Calculated properties

With RPBE at r²SCAN's lattice, we obtain for a defect pair of La replacing Zr and an interstitial H atom in monoclinic ZrO<sub>2</sub> (charge 0, C1 symmetry, local vibrational mode: the 2nd highest of 2, a bend or wag of H across its bond to O) (remark: the structure may be metastable in r2SCAN) a harmonic wavenumber of 1115 cm-1.